First-principles data

HISS gives O_i near the a-Al₂O₃/bixbyite In₂O₃(001) interface (0.0 Å into the amorphous Al2O3 from interface 2, bonded to 1 Al + 1 In + 1 O at charge +2, bonded to 4 In at charge -2) (remark: one site in one model; shallow levels aren't counted; the defect moves or rebonds away from this site; its depth differs with its charge) a thermodynamically stable charge state q at EF = Ev of bixbyite In₂O₃ of 2 e and a stable defect charge at EF − E_VBM = Eg in bixbyite In₂O₃ of -2 e.